First-principles data

- ReTcO6 (Fm-3m): r²SCAN Re-5d N(EF) per eV per Re atom 0.35, Tc-4d N(EF) per eV per Tc atom 0.80, O-2p N(EF) per eV per O atom 0.12
- Sc3Bi2Te (No. 70): r2SCAN+rVV10 Sc-3d N(EF) per eV per Sc atom 0.68, Bi-6s N(EF) per eV per Bi atom 0.003, Bi-6p N(EF) per eV per Bi atom 0.072, Te-5s N(EF) per eV per Te atom 0.003, Te-5p N(EF) per eV per Te atom 0.051